Calculated properties

Sc3Te4(100) slab (C2/m), terminated by a half-occupied layer of Sc over Te, Te, Sc and Sc by r2SCAN+rVV10 -> mean of the two principal surface stresses (tension positive) -0.4 N/m
Mg4HgS5 (R3m), neutral missing magnesium atom, 3a position, fractional coordinates 0, 0, 0.2, magnesium-rich environment by DFT (r2SCAN) -> unrelaxed formation energy E_f 5.67 eV
Rb2Cu2TiS4(001) slab (P42/mcm), terminated by a half-occupied layer of Rb over 2 S by DFT (r2SCAN) (remark: The ionisation energy lies outside the usual range, so it may be wrong) -> out-of-plane displacement of outer rubidium atoms (positive away from the slab centre) -0.45 angstrom
Ca3MgO4 (Cmmm), magnesium-site aluminum by r2SCAN with HSE06 band edges -> unpaired electron number in the q = +1 state 0.00, unpaired electron number in the q = 0 state 1, unpaired electron number in the q = -1 state 0.00